At the DFT-PBEsol level, a neutral vacant cobalt site in a sheet of cobalt(III) chloride (32-atom host supercell) shows a total magnetization of the cell of 3 Bohr magnetons and a max. atomic spin moment m$_{s}$ of 0.491 Bohr magnetons.

At the DFT-PBEsol level, Mg4Cd4S2AsTe5 (P2) (middle pair) (remark: doubtful: the moment doesn't fit the electron count, so bands are partly filled on this k-mesh) shows a total magnetization of the cell of 1.778 Bohr magnetons and a max. atomic spin moment m$_{s}$ of 0.319 Bohr magnetons.

At the r²SCAN+D3(BJ)-ATM level, a substitutional antimony impurity at the magnesium site (site 3 of 3) in Mg$_{4}$STe$_{3}$ (Pmn2$_{1}$, #31) (1 out of 16) shows a total magnetization of the cell of 1 Bohr magnetons and a max. atomic spin moment m$_{s}$ of 0.400 Bohr magnetons.

At the DFT-PBEsol level, a neutral Ga vacancy in orthorhombic Ga2Se3 (Imm2) (45-atom cell) (remark: doubtful: the moment doesn't fit the electron count, so bands are partly filled on this k-mesh) shows a total magnetization of the cell of 1.772 Bohr magnetons and a max. atomic spin moment m$_{s}$ of 0.478 Bohr magnetons.